At the HSE06 level, CaRhP (P6_3/mmc) (in the CaAuP lattice) shows a total magnetic moment per atom of 0.00 μB per atom.
According to WC, Li3CeBi2 (P-3m1) (+0.75% biaxial strain in the (10-10) plane) has a total magnetic moment per atom of 0.17 μB per atom.
At the LDA level, Mn3Ge (I4/mmm) (+0.5% equibiaxial strain in (100)) (remark: not the ground state) shows a total magnetic moment per atom of 1.05 μB per atom. As measured, unstrained Mn3Ge (D0_22, I4/mmm) has a saturation moment per atom of 0.23 μB (298 K, composition Mn3.4Ge).
At the PBEsol level, FePd2Al3 (P-3m1) (remark: not the ground state) shows a total magnetic moment per atom of 0.20 μB per atom.
At the PBEsol level, BaRhCoSb2 (I-4m2) shows a total magnetic moment per atom of 0.30 μB per atom.
At the r2SCAN+rVV10 level, PbSc2RuO6 (R3) (-1% equibiaxial strain in (0001)) shows a total magnetic moment per atom of 0.20 μB per atom.
According to mBEEF, Mo3Rh2Co (P-6m2) (at p = 4 GPa) has a total magnetic moment per atom of 0.14 μB per atom.
According to AK13, BaMnSO (P2_1/m) (+1% equibiaxial strain in (010)) has a total magnetic moment per atom of 0.00 μB per atom.
At the PBEsol level, K2V2Br5Cl (Amm2) (remark: not the ground state) shows a total magnetic moment per atom of 0.60 μB per atom.
At the HSE06+D3(BJ) level, VSnS3Se (P3m1) shows a total magnetic moment per atom of 0.18 μB per atom.
At the HSE06 level, Rb2CuBr3Cl (Amm2) (remark: not the ground state) shows a total magnetic moment per atom of 0.14 μB per atom.
At the r²SCAN level, Pt4NiAu (P4/mmm) shows a total magnetic moment per atom of 0.35 μB per atom.